At the HSE06 level, MgZn3STe2Se [Pmm2] (remark: doubtful: it includes the strain energy of another functional's geometry) shows a ΔE_mix vs. Pmm2 MgZn3SSe3 and Pmm2 MgZn3STe3 of 8.043 meV/atom.
At the WC level, MgZn3STeSe2 [Pmm2] (remark: doubtful: it includes the strain energy of another functional's geometry) shows a ΔE_mix vs. Pmm2 MgZn3SSe3 and Pmm2 MgZn3STe3 of 12.01 meV/atom.